Crystal	Symmetry	Case	Functional	Remark	Result
SiO2 on (111) silicon	-	O atom (bonded to 2 Si at 1.63 to 1.66 Å with an angle of 140°; 3.9 Å from the defect's centre; 0.8 Å into the amorphous SiO2 from the interface) at a Si dangling bond (backed by three Si, a centre of the Pb family) (charge 0; spin moment 1 μB; 0.9 Å into the Si from the interface) in a stack	r²SCAN ΔSCF on HSE06 geometries	atoms' shifts narrowly missed their lab check; one small model of the interface; the mean of any spin-split line	core-level O 1s binding-energy shift (relative to the same atom without the defect) -0.02 eV
rutile GeO2	P42/mnm	As on Ge's site next to a vacancy of O, charge +1, atom: O with 1 As at 1.90 Å and 2 Ge at 1.90 to 1.97 Å, 1.9 Å from the defect	HSE06 ΔSCF on r²SCAN geometries	such values missed their lab check	core-level O 1s binding-energy shift (relative to the perfect crystal) 0.35 eV
amorphous InGaZnO4 cooled from the melt at 3 K/ps	-	O atom (of a hydroxyl; neighbours Zn at 1.96 Å (which has 4 O), In at 2.17 Å (6 O); H at 0.983 Å; 0.98 Å from the defect) at interstitial H (charge +1; as a hydroxyl; nearest metals Zn at 2.3 Å, Ga at 2.4 Å, In at 2.5 Å, In at 2.8 Å and Zn at 3.0 Å)	HSE06 ΔSCF on r²SCAN geometries	a learned potential made the glass; includes a lasting rearrangement of the glass; without the cell's charged background, about 0.2 eV higher per unit of positive charge	core-level O 1s binding-energy shift (relative to its element's mean in the defect-free film) 0.82 eV
anatase titanium dioxide	-	Al_Ti center, charge -1, atom: O with 2 Ti at 1.90 Å and 1 Al at 1.92 Å, 1.9 Å from the defect	PBEsol ΔSCF on r²SCAN geometries	such values missed their lab check	core-level O 1s binding-energy shift (relative to the perfect crystal) -0.10 eV
In-Ga-Zn oxide (amorphous, 1:3:2 metal atomic ratio)	-	O atom (neighbours Ga at 1.84 Å (which has 4 O), Ga at 1.85 Å (4 O), Zn at 1.97 Å (4 O)), undefected host, quenched structure no. 2	r²SCAN ΔSCF	not checked against measurements; a learned potential made the glass	core-level O 1s binding-energy shift (relative to its element's mean in the defect-free film) 0.58 eV
amorphous Al2O3 with 7.2 F atoms/nm²	-	O atom (bonded to C, and to Al of the surface) of intact adsorbed CoCp(CO)2, adsorbed at an areal density of 0.90/nm²	HSE06 ΔSCF on r²SCAN+rVV10 geometries	not checked against measurements; one small patch, and a learned potential made the glass; the surface is metastable, as it has a lower form; a bond of the surface opens	core-level O 1s binding-energy shift (relative to O bonded to C in gaseous CoCp(CO)2) 1.02 eV
gallium nitride	-	O_N-B_Ga pair, charge +1, atom: O with 3 Ga at 1.92 to 1.93 Å, part of the defect	HSE06 ΔSCF on r²SCAN geometries	such values missed their lab check	core-level O 1s binding-energy shift (relative to O on N's site at charge +1) -0.90 eV
a-GaZnO (Ga:Zn = 2:1)	-	O atom (neighbours Ga at 1.87 Å (which has 4 O), Ga at 1.91 Å (4 O), Zn at 2.03 Å (4 O), Zn at 2.24 Å (4 O); 2.66 Å from the defect) at an O vacancy holding one H (charge +1; as H on metal; the missing O was bonded to 2 Ga and 2 Zn; nearest metals Ga at 1.8 Å, Zn at 2.1 Å, Ga at 2.4 Å, Zn at 2.6 Å and Ga at 3.4 Å)	r²SCAN ΔSCF	not checked against measurements; a learned potential made the glass; without the cell's charged background, about 0.2 eV higher per unit of positive charge	core-level O 1s binding-energy shift (relative to its element's mean in the defect-free film) 0.74 eV
a-InZnO (In:Zn = 2:1)	-	O atom (of a hydroxyl; neighbours In at 2.18 Å (which has 5 O), In at 2.30 Å (6 O), In at 2.63 Å (6 O); H at 0.978 Å; 0.98 Å from the defect) at interstitial H (charge +1; as a hydroxyl; nearest metals Zn at 2.7 Å, In at 2.7 Å, In at 2.9 Å, Zn at 3.0 Å and In at 3.2 Å)	LAK ΔSCF on r²SCAN geometries	a learned potential made the glass; without the cell's charged background, about 0.2 eV higher per unit of positive charge	core-level O 1s binding-energy shift (relative to its element's mean in the defect-free film) 1.58 eV
bare, unpassivated (001) surface of the monoclinic polymorph of HfO2	-	O atom (in ClMoO2; bonded to Mo) of reacted MoO2Cl2 (split into ClMoO2 (on Hf and O) and Cl (on Hf)), adsorbed at an areal density of 0.95/nm²	HSE06 ΔSCF on r²SCAN+rVV10 geometries	not checked against measurements; the surface is metastable, as it has a lower form; other products may be lower	core-level O 1s binding-energy shift (relative to O bonded to Mo in gaseous MoO2Cl2) -1.97 eV
(2×2)-O_hcp/Ru(0001) at θ_O = 0.25	-	O atom (bonded to 3 Ru of the surface; one of 2 alike) of reacted O2 (split into 2 × O (on Ru)), adsorbed at an areal density of 0.99/nm²	RPBE ΔSCF on r²SCAN+rVV10 geometries	not checked against measurements; other products may be lower	core-level O 1s binding-energy shift (relative to O bonded to 2 H in gaseous H2O, after adding the adsorbate-free surface's work function) -4.86 eV
TiN(001)/m-HfO2(010)/TiN(001) (+3.7 O/nm²)	-	O atom (bonded to 1 Ti at 1.77 Å and 1 Hf at 1.93 Å with an angle of 145°; 2.9 Å from the defect's centre; 1.8 Å into the monoclinic HfO2(010) from the electrode's outer plane) at Al on Hf's site (3.3 Å into the monoclinic HfO2(010) from the electrode's outer plane) in a stack	PBEsol ΔSCF on r²SCAN geometries	atoms' shifts narrowly missed their lab check; one small model of the interface	core-level O 1s binding-energy shift (relative to the same atom without the defect) -0.64 eV; initial-state part of the O 1s shift (relative to the same atom without the defect) -0.40 eV; final-state (screening) part of the O 1s shift (relative to the same atom without the defect) -0.24 eV
lanthanum-doped HfO2/SiO2 on (001) silicon	-	O atom (bonded to 1 Si at 1.61 Å and 2 La at 2.37 to 2.44 Å; 0.2 Å into the amorphous HfO2 from the SiO2/HfO2 interface nearest the channel's upper face) in a stack	HSE06 ΔSCF	atoms' shifts narrowly missed their lab check; one small model of the interface; includes this model's interface dipole	core-level O 1s binding-energy shift (relative to the mean line inside the amorphous SiO2 on the channel's upper face) -1.68 eV
amorphous In-Ga oxide (In:Ga = 3:1)	-	O atom (neighbours Ga at 1.82 Å (which has 4 O), Ga at 1.91 Å (5 O), In at 2.15 Å (6 O)), defect-free, quenched sample 4	LAK ΔSCF on r²SCAN geometries	not checked against measurements; a learned potential made the glass	core-level O 1s binding-energy shift (relative to its element's mean in the defect-free film) -0.31 eV
In-Ga-Zn oxide (amorphous, 1:4:1 metal atomic ratio)	-	O atom (of a hydroxyl; neighbours Ga at 1.86 Å (which has 4 O), Zn at 1.93 Å (4 O); H at 0.994 Å; 0.99 Å from the defect) at interstitial H (charge -1; as a hydroxyl; nearest metals Ga at 2.4 Å, Zn at 2.6 Å, In at 2.8 Å, In at 2.9 Å and Ga at 3.2 Å)	HSE06 ΔSCF on r²SCAN geometries	a learned potential made the glass; metals trap two of the electrons, and in HSE06 such forms are almost never as stable as charge +1; without the cell's charged background, about 0.2 eV higher per unit of positive charge	core-level O 1s binding-energy shift (relative to its element's mean in the defect-free film) 0.77 eV
Si2N2O on (001) silicon	-	O atom (bonded to 2 Si at 1.60 to 1.62 Å with an angle of 116°; 2.6 Å from the defect's centre; 4.1 Å into the amorphous Si2N2O from the interface) at a Si dangling bond (backed by two N and one O) with added OH (charge 0; 3.9 Å into the amorphous Si2N2O from the interface) in a stack	PBEsol ΔSCF on HSE06 geometries	atoms' shifts narrowly missed their lab check; one small model of the interface	core-level O 1s binding-energy shift (relative to the same atom without the defect) 0.40 eV; initial-state part of the O 1s shift (relative to the same atom without the defect) 0.41 eV; final-state (screening) part of the O 1s shift (relative to the same atom without the defect) -0.01 eV
bare NiAl (110) substrate	-	O atom (in CO; bonded to C) of reacted Mo(CO)6 (split into C5MoO5 (on Al and Ni) and CO (on Ni)), adsorbed at an areal density of 1.08/nm²	r²SCAN ΔSCF on r²SCAN+rVV10 geometries	not checked against measurements; other products may be lower	core-level O 1s binding-energy shift (relative to O bonded to C in gaseous hexacarbonylmolybdenum, after adding the adsorbate-free surface's work function) -2.62 eV; initial-state part of the O 1s shift (relative to O bonded to C in gaseous hexacarbonylmolybdenum, after adding the adsorbate-free surface's work function) -0.19 eV; final-state (screening) part of the O 1s shift (relative to O bonded to C in gaseous hexacarbonylmolybdenum, after adding the adsorbate-free surface's work function) -2.43 eV
In-Ga-Zn oxide (amorphous, 1:3:6 metal atomic ratio)	-	O atom (of those within 4 Å) whose 1s level changes most at an O vacancy holding one H (charge -1; with two electrons trapped on metals)	LAK ΔSCF on r²SCAN geometries	not checked against measurements; a learned potential made the glass; without the cell's charged background, about 0.2 eV higher per unit of positive charge; some sites may ionize in a larger cell; some sites aren't minima in HSE06; some sites include a lasting rearrangement of the glass; most sites are probably less stable than at charge +1	core-level O 1s binding-energy shift (relative to its element's mean in the defect-free film, mean over 12 sites) -0.46 eV; core-level O 1s binding-energy shift (relative to its element's mean in the defect-free film, lowest of 12 sites) -1.14 eV; core-level O 1s binding-energy shift (relative to its element's mean in the defect-free film, highest of 12 sites) 0.18 eV
amorphous In-Ga-Zn oxide (In:Ga:Zn = 3:1:1)	-	O atom (neighbours In at 2.12 Å (which has 6 O), In at 2.19 Å (5 O), In at 2.20 Å (6 O), In at 2.25 Å (6 O)), defect-free, quenched sample 3	LAK ΔSCF on r²SCAN geometries	not checked against measurements; a learned potential made the glass	core-level O 1s binding-energy shift (relative to its element's mean in the defect-free film) -0.02 eV
Hf0.5Zr0.5O2 (orthorhombic, (100) orientation) on SiO2 (amorphous)	-	O atom (bonded to 2 Si at 1.62 to 1.63 Å with an angle of 143°; 5.2 Å from the defect's centre; 4.5 Å into the amorphous SiO2 from the interface) at an O vacancy (charge 0; 4.6 Å into the amorphous SiO2 from the interface) in a stack	r²SCAN ΔSCF on HSE06 geometries	atoms' shifts narrowly missed their lab check; one small model of the interface; the alloy is an ordered stand-in; includes this model's interface dipole	core-level O 1s binding-energy shift (relative to the mean line inside the orthorhombic Hf0.5Zr0.5O2 without the defect) 1.77 eV
alpha-quartz silica	P3_221, no. 154	H_i-V_O pair, charge +1, atom: O with 3 Si at 1.77 to 1.82 Å, 1.8 Å from the defect	r²SCAN ΔSCF	such values missed their lab check	core-level O 1s binding-energy shift (relative to the perfect crystal) 3.00 eV; initial-state part of the O 1s shift (relative to the perfect crystal) 3.40 eV; final-state (screening) part of the O 1s shift (relative to the perfect crystal) -0.40 eV
amorphous HfO2/amorphous InGaZnO4 heterostructure	-	O atom (bonded to 1 Ga at 1.86 Å and 2 Zn at 1.87 to 1.90 Å; 1.2 Å into the amorphous InGaZnO4 from the interface) in a stack	PBEsol ΔSCF on HSE06 geometries	atoms' shifts narrowly missed their lab check; one small model of the interface	core-level O 1s binding-energy shift (relative to the mean line inside the amorphous InGaZnO4) -0.56 eV; initial-state part of the O 1s shift (relative to the mean line inside the amorphous InGaZnO4) -0.75 eV; final-state (screening) part of the O 1s shift (relative to the mean line inside the amorphous InGaZnO4) 0.19 eV
HfO2 with an interfacial layer of SiO2 on Si0.75Ge0.25(001) strained to match silicon	-	O atom (bonded to 2 Si at 1.67 to 1.69 Å and 1 Hf at 2.49 Å; 0.6 Å into the amorphous SiO2 from the SiO2/HfO2 interface nearest the channel's lower face) in a stack	HSE06 ΔSCF	atoms' shifts narrowly missed their lab check; one small model of the interface; the alloy is an ordered stand-in	core-level O 1s binding-energy shift (relative to the mean line inside the amorphous SiO2 on the channel's upper face) 0.57 eV
In-Ga-Zn oxide (amorphous, 10:1:1 metal atomic ratio)	-	O atom (neighbours Zn at 1.88 Å (which has 3 O), In at 2.10 Å (5 O), In at 2.17 Å (6 O); 2.61 Å from the defect) at interstitial H (charge -1; as H on metal; nearest metals In at 1.8 Å, In at 2.0 Å, Ga at 3.2 Å, In at 3.3 Å and Zn at 3.5 Å)	HSE06 ΔSCF on r²SCAN geometries	not checked against measurements; a learned potential made the glass; usually not the lowest form at this charge; without the cell's charged background, about 0.2 eV higher per unit of positive charge	core-level O 1s binding-energy shift (relative to its element's mean in the defect-free film) -0.64 eV